r²SCAN run on Y3ScZn2 (space group Pmc21) finished: elastic stiffness C44 = 32.6 GPa, elastic stiffness C55 = 44.8 GPa, elastic stiffness C66 = 36.8 GPa